At the optB88-vdW//r²SCAN+rVV10 level, the reaction Y(MeCp)3 → Y(MeCp)2* + MeCp* (Y(MeCp)3 = tris(methylcyclopentadienyl)yttrium) at a full inhibitor layer of aniline (bound by aniline → C6H6N* + ½ H2; 4.5 per nm²) on clean TiN(100) (1.78 nm² supercell) (remark: not checked against measurements; a surface atom is drawn up, over an unknown barrier; from a constrained structure, not a true saddle; its electronic state is in doubt) shows an apparent activation energy relative to the separated reactants of 4.62 eV, an activation energy from the adsorbed state of 5.38 eV and an inhibitor-induced shift in transition-state energy (inhibited minus uninhibited surface, each at its best site) of 5.32 eV.
At the optB88-vdW//r²SCAN+rVV10 level, the reaction HfCl4 → HfCl3* + Cl* at a full inhibitor layer of octylphosphonic acid (bound by OctPO3H2 → PC8H18O3* + ½ H2; 5.4 per nm²), less one molecule per cell, on W (110), bare (1.48 nm² supercell) (remark: not checked against measurements; a structure isn't fully relaxed; the reference layer relaxed to a lower form; the top may be a constrained point on the way into the layer; the true top may be higher) shows an apparent activation energy relative to the separated reactants of 1.55 eV and an inhibitor-induced shift in transition-state energy (inhibited minus uninhibited surface, each at its best site) of 3.99 eV.
At the optB88-vdW//r²SCAN+rVV10 level, the reaction O-H* + Hf(NMe2)4 → O-Hf(NMe2)3* + HNMe2 (Hf(NMe2)4 = tetrakis(dimethylamido)hafnium) at a full inhibitor layer of hexanethiol (bound by HexSH + OH* → C6H13S* + H2O; 4.2 per nm²), less one molecule per cell, on a-HfO2 with an OH site density of 6.7 sites/nm² (1.19 nm² supercell) (remark: not checked against measurements; one patch of a glass that a learned potential made; the top may be a constrained point on the way into the layer) shows an apparent activation energy relative to the separated reactants of 0.27 eV and an inhibitor-induced shift in transition-state energy (inhibited minus uninhibited surface, each at its best site) of 2.29 eV.
According to r²SCAN+rVV10, the reaction HfCp2Me2 → C12H15Hf* + H* (by C-H scission; HfCp2Me2 = bis(cyclopentadienyl)dimethylhafnium) at a full inhibitor layer of bis(dimethylamino)dimethylsilane (bound by SiMe2(NMe2)2 → SiC6H17N2* + ½ H2; 1.9 per nm²), less one molecule per cell, on Ru (0001), bare (1.57 nm² supercell) (remark: not checked against measurements) has an apparent activation energy relative to the separated reactants of -1.02 eV, an activation energy from the adsorbed state of 0.50 eV, an inhibitor-induced shift in transition-state energy (inhibited minus uninhibited surface, each at its best site) of 0.36 eV and an E(adsorbed products) − E(separated reactants) of -1.87 eV.
According to HSE06-D3(BJ)//r²SCAN+rVV10, the reaction O-[C3H9Si]* + Y(MeCp)3 → O-Y(MeCp)2* + [C3H9Si]MeCp (Y(MeCp)3 = tris(methylcyclopentadienyl)yttrium) at a full inhibitor layer of (dimethylamino)trimethylsilane (bound by SiMe3(NMe2) + H* → SiC3H9* + C2H7N; 2.8 per nm²), less one molecule per cell, on amorphous SiO2 with 4.1 OH per nm² (1.45 nm² cell) (remark: not checked against measurements; a higher saddle may lie on the way; from a constrained structure, not a true saddle; one patch of a glass that a learned potential made; the slab has a lower form) has an apparent activation energy relative to the separated reactants of 2.62 eV and an activation energy from the adsorbed state of 3.65 eV.
At the r²SCAN+rVV10 level, the reaction [C4H7O2]* + Ru(tmm)(CO)3 → [C4H7O2]Ru(tmm)(CO)2* + CO (Ru(tmm)(CO)3 = tricarbonyl(trimethylenemethane)ruthenium) at a full inhibitor layer of butanoic acid (bound by nPrCOOH → C4H7O2* + ½ H2; 6.1 per nm²) on Cu (111), bare (1.48 nm² supercell) (remark: not checked against measurements; from a constrained structure, not a true saddle) shows an apparent activation energy relative to the separated reactants of 4.17 eV and an activation energy from the adsorbed state of 4.57 eV.
At the rev-vdW-DF2//r²SCAN+rVV10 level, the reaction ZnEt2 → C4H9Zn* + H* (by C-H scission; ZnEt2 = diethylzinc) at a full inhibitor layer of butanethiol (bound by BuSH → C4H9S* + ½ H2; 5.9 per nm²), less one molecule per cell, on Mo (110), bare (1.54 nm² supercell) (remark: not checked against measurements; other bonds change too; the top may be a constrained point on the way into the layer) shows an apparent activation energy relative to the separated reactants of -0.06 eV and an inhibitor-induced shift in transition-state energy (inhibited minus uninhibited surface, each at its best site) of 1.35 eV.
According to r²SCAN+rVV10, the reaction MoCl5 → MoCl4* + Cl* at a full inhibitor layer of butanethiol (bound by BuSH + OH* → C4H9S* + H2O; 5.8 per nm²) on hydroxylated hexagonal La2O3(0001) (10.0 OH/nm²) (1.20 nm² supercell) (remark: not checked against measurements; a structure isn't fully relaxed; a surface atom is drawn up, over an unknown barrier; from a constrained structure, not a true saddle; the slab has a lower form; the surface has many forms, and lower ones may exist) has an apparent activation energy relative to the separated reactants of 3.12 eV, an activation energy from the adsorbed state of 3.66 eV and an inhibitor-induced shift in transition-state energy (inhibited minus uninhibited surface, each at its best site) of 7.32 eV.